1. AlAuO₂ (space group R-3m): SevenNet-0 (machine-learned potential) shear modulus (Hill average) 57.28 GPa, Young's modulus (Hill average) 155.2 GPa, elastic constant C11 255.3 GPa, elastic constant C12 93.43 GPa, elastic constant C13 126.7 GPa, elastic constant C33 475.2 GPa
2. CN₃Ti₄ (space group Pmmm), at 12 GPa: PBEsol volume 9.1 Å³ per atom
3. rutile ZnF2 (space group P42/mnm): mBJ hole mass (harmonic mean over directions) 2.774 m_e
4. Ba2TiNbO6 (space group P4/mmm): MACE-MPA-0 (machine-learned potential) volume 13.8 Å³ per atom